First-principles data

In3PtPd2Sc3 in P-62m by r2SCAN → hyperbolic spectral bandwidth Δ(ħω) 0.00 eV, mean imaginary dielectric constant ε₂ due to interband transitions at wavelengths of 800 to 2500 nm 27